Simulation summary

Mg3Te2S [Cc, No. 9], +0.75% (001) biaxial strain | r²SCAN | a-axis lattice constant: 7.633 angstrom | unit cell dimension b: 13.25 angstrom | unit cell dimension c: 7.510 angstrom | calculated density: 3.338 g cm⁻³ | ⟨dNN⟩: 2.585 angstrom | shortest Mg–X distance (X in the first shell): 2.485 angstrom